Calculated properties

Mn at the Σ3 (111)[1-10] symmetric tilt grain boundary (coherent twin) in fcc Rh, substituting for Rh, 5.33 solute atoms per nm² / r²SCAN / closest Mn-Rh approach 2.67 Å / Q_Bader of solute Mn 0.89 e / normal expansion relative to the clean grain boundary 0.00 Å / Mn solute magnetic moment 3.59 μ_B